r²SCAN gives an interstitial Cl atom in monoclinic Hf$_2$TaC$_2$ (C2/c) a binding energy of an extra chlorine atom to the host lattice of 0.33 eV, a volume change on inserting one Cl atom of 11.3 Å^3 and a total magnetic moment of the cell with one extra Cl atom relative to the pristine cell of 0.00 Bohr magnetons.
r²SCAN gives an interstitial Cl atom in rhombohedral Zr$_4$CN$_3$ (R-3m) (remark: with one N atom pushed out of its site, with the framework broken) a binding energy of an extra chlorine atom to the host lattice of -5.37 eV.
r²SCAN gives an interstitial Cl atom in hexagonal CoGa$_2$Al$_6$ (P-62m) (remark: with the framework broken) a binding energy of an extra chlorine atom to the host lattice of -0.31 eV.
r²SCAN gives an interstitial Cl atom in tetragonal YTaPt$_6$ (P4/mmm) a binding energy of an extra chlorine atom to the host lattice of -5.38 eV, a volume change on inserting one Cl atom of 28.0 Å^3 and a total magnetic moment of the cell with one extra Cl atom relative to the pristine cell of 0.00 Bohr magnetons.
r²SCAN gives an interstitial Cl atom in monoclinic Pt$_3$Sn$_2$Sb$_4$ (Pm) (remark: with the framework broken) a binding energy of an extra chlorine atom to the host lattice of -1.18 eV.
r²SCAN gives an interstitial Cl atom in cubic MnCo$_{10}$B$_3$ (Fm-3m) a binding energy of an extra chlorine atom to the host lattice of -1.97 eV, a volume change on inserting one Cl atom of 10.6 Å^3 and a total magnetic moment of the cell with one extra Cl atom relative to the pristine cell of -0.80 Bohr magnetons.
r2SCAN+rVV10 predicts that interstitial Cl in MgHg4Te5 (I-4m2) (remark: may include the filling of a band, with the framework broken) has a binding energy of an extra chlorine atom to the host lattice of 0.30 eV.
r²SCAN predicts that an interstitial Cl atom in tetragonal Co$_8$Ga (I4/mmm) (remark: with the framework broken) has a binding energy of an extra chlorine atom to the host lattice of -4.66 eV.
r²SCAN predicts that interstitial Cl in Zr6In2N (Fm-3m) has a binding energy of an extra chlorine atom to the host lattice of 1.23 eV, a volume change on inserting one Cl atom of 20.6 Å^3 and a total magnetic moment of the cell with one extra Cl atom relative to the pristine cell of -7.96 Bohr magnetons.
r²SCAN gives an interstitial Cl atom in Ruddlesden–Popper Ba$_3$Zr$_2$O$_7$ (remark: with one O atom pushed out of its site, with the framework broken) a binding energy of an extra chlorine atom to the host lattice of -1.49 eV.
r²SCAN gives an interstitial Cl atom in alpha-alumina a binding energy of an extra chlorine atom to the host lattice of -10.00 eV, a volume change on inserting one Cl atom of 18.9 Å^3 and a total magnetic moment of the cell with one extra Cl atom relative to the pristine cell of 1 Bohr magnetons.
r²SCAN predicts that an interstitial Cl atom in tetragonal Hf$_2$TiN$_3$ (I4/mmm) (remark: with the framework broken) has a binding energy of an extra chlorine atom to the host lattice of -5.94 eV.
r²SCAN gives an interstitial Cl atom in trigonal HfAl$_4$C$_4$ (P-3m1) a binding energy of an extra chlorine atom to the host lattice of -3.99 eV, a volume change on inserting one Cl atom of 22.0 Å^3 and a total magnetic moment of the cell with one extra Cl atom relative to the pristine cell of 0.00 Bohr magnetons.
r²SCAN predicts that an interstitial Cl atom in monoclinic lutetium pyrogermanate (C2/m) has a binding energy of an extra chlorine atom to the host lattice of -2.15 eV, a volume change on inserting one Cl atom of 5.9 Å^3 and a total magnetic moment of the cell with one extra Cl atom relative to the pristine cell of 1 Bohr magnetons.
r2SCAN+rVV10 predicts that an interstitial Cl atom in trigonal InSnSb (P3m1) (remark: sensitive to the k-mesh, with the framework broken) has a binding energy of an extra chlorine atom to the host lattice of 0.65 eV.
r²SCAN gives an interstitial Cl atom in orthorhombic Sc$_3$RhO (Cmcm) (remark: with one O atom pushed out of its site, with the framework broken) a binding energy of an extra chlorine atom to the host lattice of 1.14 eV.
r²SCAN gives an interstitial Cl atom in cubic Cu$_7$Si (Fm-3m) (remark: with one Cu atom pushed out of its site, sensitive to the k-mesh, with the framework broken) a binding energy of an extra chlorine atom to the host lattice of -3.76 eV.
r²SCAN gives interstitial Cl in Nb14S5 (Pnma) a binding energy of an extra chlorine atom to the host lattice of -2.04 eV, a volume change on inserting one Cl atom of 17.5 Å^3 and a total magnetic moment of the cell with one extra Cl atom relative to the pristine cell of 0.00 Bohr magnetons.
r2SCAN+rVV10 gives an interstitial Cl atom in orthorhombic MgCd$_2$Se$_2$S (Cmc2$_1$) (remark: with the framework broken) a binding energy of an extra chlorine atom to the host lattice of -0.51 eV.
r²SCAN predicts that an interstitial Cl atom in monoclinic magnesium dimolybdate (P2$_1$/c) has a binding energy of an extra chlorine atom to the host lattice of -1.15 eV, a volume change on inserting one Cl atom of 11.3 Å^3 and a total magnetic moment of the cell with one extra Cl atom relative to the pristine cell of 1 Bohr magnetons.
r2SCAN+rVV10 predicts that an interstitial Cl atom in tetragonal Cu$_3$AsTe$_4$ (I-42m) (remark: with the framework broken) has a binding energy of an extra chlorine atom to the host lattice of -0.34 eV.
r²SCAN predicts that an interstitial Cl atom in tetragonal ScPd$_{15}$Cu$_4$ (P4/mmm) (remark: with the framework broken) has a binding energy of an extra chlorine atom to the host lattice of -2.38 eV.
r²SCAN predicts that an interstitial Cl atom in rhombohedral Ti$_2$CN (R-3m) (remark: sensitive to the k-mesh, with the framework broken) has a binding energy of an extra chlorine atom to the host lattice of -5.37 eV.
r²SCAN predicts that an interstitial Cl atom in hexagonal Nb$_5$N$_6$ (P6$_3$/mcm) has a binding energy of an extra chlorine atom to the host lattice of -4.93 eV, a volume change on inserting one Cl atom of 16.1 Å^3 and a total magnetic moment of the cell with one extra Cl atom relative to the pristine cell of 0.00 Bohr magnetons.
revTPSS gives an interstitial Cl atom in L12 Cu$_3$Al a binding energy of an extra chlorine atom to the host lattice of -4.43 eV, a volume change on inserting one Cl atom of 30.2 Å^3 and a total magnetic moment of the cell with one extra Cl atom relative to the pristine cell of 0.00 Bohr magnetons.
r²SCAN predicts that an interstitial Cl atom in cubic YGe$_{64}$ (P-43m) (remark: with the framework broken) has a binding energy of an extra chlorine atom to the host lattice of 0.01 eV.
r²SCAN gives an interstitial Cl atom in hexagonal Sc$_3$GeN$_2$ (P6$_3$/mmc) (remark: with one Ge atom pushed out of its site, with the framework broken) a binding energy of an extra chlorine atom to the host lattice of -0.66 eV.
r²SCAN predicts that an interstitial Cl atom in orthorhombic MnFe$_4$Si$_3$ (Amm2) has a binding energy of an extra chlorine atom to the host lattice of -2.94 eV, a volume change on inserting one Cl atom of 11.5 Å^3 and a total magnetic moment of the cell with one extra Cl atom relative to the pristine cell of -3.33 Bohr magnetons.
r²SCAN gives an interstitial Cl atom in tetragonal Hf$_3$Sn (I4/mmm) a binding energy of an extra chlorine atom to the host lattice of -0.51 eV, a volume change on inserting one Cl atom of 21.0 Å^3 and a total magnetic moment of the cell with one extra Cl atom relative to the pristine cell of 0.00 Bohr magnetons.
r2SCAN+U predicts that interstitial Cl in BaNiO2 (Cmcm) has a binding energy of an extra chlorine atom to the host lattice of 0.77 eV, a volume change on inserting one Cl atom of 30.1 Å^3 and a total magnetic moment of the cell with one extra Cl atom relative to the pristine cell of 4.99 Bohr magnetons.
r²SCAN predicts that an interstitial Cl atom in hexagonal Zr$_{10}$Si$_3$Sb$_3$ (P-62m) has a binding energy of an extra chlorine atom to the host lattice of 2.42 eV, a volume change on inserting one Cl atom of 8.2 Å^3 and a total magnetic moment of the cell with one extra Cl atom relative to the pristine cell of 0.00 Bohr magnetons.
r²SCAN gives an interstitial Cl atom in cubic CoGaSn (F-43m) (remark: with the framework broken) a binding energy of an extra chlorine atom to the host lattice of -2.22 eV.